Task: estimate the r2SCAN result for tetragonal U<sub>4</sub>Co<sub>4</sub>AlGe (space group P-4) (element: H).
Answer: mean binding energy of H in the voids 0.17 eV, swelling on filling with H 11.0 %, H atoms taken up per formula unit 4, energy above rivals once filled with H 200 meV per atom and volume that each H atom adds 4.8 Å³

Q: What does HSE06 give for tetragonal Cu<sub>2</sub>RhIrRe<sub>2</sub>S<sub>8</sub> (space group I-42m) (element: H)?
A: The mean binding energy of H in the voids is -1.35 eV, the swelling on filling with H is 3.4 % and the computed band gap once filled with H is 0.84 eV.